hydroxylated (101) face of α-cristobalite SiO2 with 4.9 OH nm⁻² present as single silanols, band of the Si-O stretch of OH bonded to Si (mixed with the bend of OH bonded to Si; motion of the slab's own bonds; the lower in wavenumber of 2 such; 2 modes per cell) at the reacting site after the step O-Hf(C5H5)(OH)2* + H2O → O-Hf(OH)3* + CpH (earlier: HfCp(NMe2)3 binds at O-H and loses NMe2 as HNMe2, then H2O replaces the grafted group's NMe2 with OH, releasing HNMe2 (twice)), 1.6 nm² cell by r²SCAN+rVV10 (remark: such values missed their lab check in r2SCAN+rVV10; the product may have lower forms) => lowest harmonic frequency in the band 904 cm-1, harmonic vibrational frequency of the band's highest mode 912 cm-1
cubic Y2O3 [Ia-3], Ca on Y's site next to Hf on Y's site, charge -1, spin 1/2, on the Y site with 6 O at a mean 2.28 Å and the Y site with 6 O at a mean 2.28 Å, about C1 symmetry, nucleus: Y with 6 O at 2.24 to 2.39 Å, 3.8 Å from the atom with the most spin by r²SCAN on HSE06 geometries => ∫(ρ↑ − ρ↓) dV over the atom's Voronoi cell 0.125 electrons
reaction TiBr4* + Al* → TiBr3* + AlBr* on Al-terminated γ-TiAl(110) precovered with 17.5 Al per nm², 1.37 nm² cell by harmonic transition-state theory on r²SCAN+rVV10//rev-vdW-DF2 (remark: the same calculation in rev-vdW-DF2 missed its lab check on clean surfaces' barriers; the energy of spin polarization is rev-vdW-DF2's; the slab's lower magnetic state isn't used; may be too fast, as any rise to the separated fragments isn't counted) => log10(kf/s⁻¹) at 200 °C, per site at unit coverages 8.0, log10(kf/s⁻¹) at 300 °C, per site at unit coverages 8.9, log10(kf/s⁻¹) at 400 °C, per site at unit coverages 9.5
zinc-blende GaAs [F-43m], Ga on As's site next to interstitial H, net spin 1 μB at charge 0 and 0 μB at charge -1 by HSE06 => acceptor ionization energy (0/−1) 0.46 eV, acceptor level (0/−1) below Ec 0.89 eV
Se-doped InSb (F-43m, 9.0×10²⁰ cm⁻³, 6.25% of Sb sites substituted), periodic array of neutral dopants, at the undoped r2SCAN+rVV10 lattice, no spin-orbit coupling by r2SCAN (remark: the same calculation in HSE06 missed its lab check; the sampled k-points may miss some valleys) => blue shift of the absorption edge of the undoped host at the same electron concentration in jellium 1.145 eV, conductivity effective mass of the undoped host with an equal electron concentration in jellium 0.204 m_e, unscreened plasma frequency of the undoped host with the same number of electrons in a jellium background 2.47 eV
InGaZnO4 [P2/m, #10], pair made of tungsten substituting for indium and an indium vacancy, Ga and Zn ordered in rows, charge -1, spin 1/2, on the In site with 6 O at a mean 2.19 Å and the In site with 6 O at a mean 2.19 Å, about C1 symmetry, nucleus: W with 6 O at 1.81 to 2.16 Å, part of the defect and with the most spin by HSE06 (remark: transition-metal guests' couplings missed their lab check; sensitive to the k-mesh; much of the isotropic part may be the PAW potential's error; the PAW potential made test molecules' isotropic parts too large; the orbital term is left out, and may be large; the isotropic part lacks core polarization; in a test radical the isotropic part was over 25% off the all-electron value) => ¹⁸³W hyperfine tensor principal value of smallest magnitude -97.0 MHz, ¹⁸³W hyperfine tensor principal value of intermediate magnitude -100 MHz, A(¹⁸³W) principal value (largest in magnitude) -203 MHz
monoclinic ZrO2 [P21/c], Ge on Zr's site next to Si on Zr's site, in its lowest form at each charge by HSE06 (remark: not checked against measurements) => Ω_rel for q = +1 with EF at the valence-band maximum -2.4 Å³, defect relaxation volume in charge state +1 at EF = E_CBM -3.0 Å³
B interstitial in a stack of amorphous HfO2 between two TiN(001) electrodes, 1.3 Å from the electrode's outer plane at interface 1, 8.6×10¹³ per cm² by r2SCAN (remark: one site in one model; another form of the defect shifts it differently; only its sign was checked against measurements) => shift in electron barrier height (positive if the EWF increases) 0.01 eV
the reaction cyclo[CH(SiI)CHCHCHCH]* → cyclo[CH(Si)CHCHCHCH]* + I* on Si-terminated C49-TiSi2(021) (axes a < c < b) by optB88-vdW//rev-vdW-DF2 (remark: the same calculation in rev-vdW-DF2 missed its lab check; the barrier may be too low, as DFT didn't follow the whole path) => activation barrier relative to the adsorbed reactant 0.42 eV
indium zinc oxide (amorphous, 2 In per 1 Zn), In atom (bonded to 5 O; to 6 O without the defect; 3.89 Å from the defect) at interstitial H (charge +1; as a hydroxyl; nearest metals Zn at 2.5 Å, In at 2.6 Å, In at 2.6 Å, Zn at 2.7 Å and In at 2.8 Å) by r2SCAN (remark: not checked against measurements; a learned potential made the glass; without the cell's charged background, about 0.2 eV higher per unit of positive charge; with the core hole its sign may differ) => ΔEB(In 1s, initial state) with respect to the pristine-film In average 0.12 eV, In 1s binding energy shift without final-state effects, relative to the same atom in the absence of the defect 0.21 eV
NiSi [Pnma, #62], Br_i migration, at rest Br takes a site of Si and pushes that atom out, in the fastest direction, along [010] by r²SCAN + harmonic transition-state theory (remark: not checked against measurements; the small cell strains the interstitial, raising its energy; the small cell strains the saddle, raising its energy; one saddle of the network is mostly a move of host atoms, with an assumed prefactor; most of the impurity would be trapped at vacancies, so a measured diffusivity would be lower; reaching this path from the most stable site may cost more) => base-10 logarithm of the diffusivity D (m²/s) at 100 °C -33.5, base-10 logarithm of the diffusivity D (m²/s) at 400 °C -21.7, base-10 logarithm of the diffusivity D (m²/s) at 800 °C -16.3, Arrhenius activation energy Ea of diffusion at 400 °C 1.96 eV, log₁₀ of the diffusivity prefactor in m²/s at 400 °C -7.1
diffusion of the pair of substitutional Ru and a vacancy on Al sites in bulk L12 Al3Sc by r2SCAN (remark: not checked against measurements) => migration activation energy 2.03 eV